Simulation summary

With r²SCAN, we obtain for RhCo4Fe3 (space group P4/mmm) an unscreened intraband plasma energy of 6.00 eV, a lowest bare plasma energy over all polarisations of 5.93 eV, a lowest plasmon energy of 14.98 eV, a −ε′/ε″ (633 nm) of 0.17, an absorptance averaged over the solar spectrum in the opaque limit of 35 % and a luminous transmittance T_lum for a 10 nm thin film of 21 %.
With r²SCAN, we obtain for Pd2RhY6 (space group P21/c) a plasma energy of 1.72 eV, a Fermi velocity vF (rms) of 2.00 ×10⁵ m/s, a product of electrical resistivity ρ and carrier mean free path λ of 35.2 ×10⁻¹⁶ Ω m², a min. plasma freq. of 1.45 eV, a max. plasma freq. of 1.88 eV and a ρ0λ along the best axis of 31.0 ×10⁻¹⁶ Ω m².
With r²SCAN, we obtain for AlPtSr (space group Pbcm) (remark: metallic, and in good metals electrons carry most of the heat) a ratio of bulk modulus to shear modulus of 2.44, a longitudinal wave velocity of 3.75 km s⁻¹, a shear wave velocity of 1.93 km s⁻¹, an average sound velocity of 2.16 km s⁻¹, a Debye characteristic temperature of 227 K and a κ_min of 0.53 W/mK.
With r²SCAN, we obtain for Fe3NbTi2 (space group P4/mmm) an average volume of titanium atoms by Bader partitioning of 10.3 Å³, an average volume of niobium atoms by Bader partitioning of 14.4 Å³ and an average volume of iron atoms by Bader partitioning of 16.1 Å³.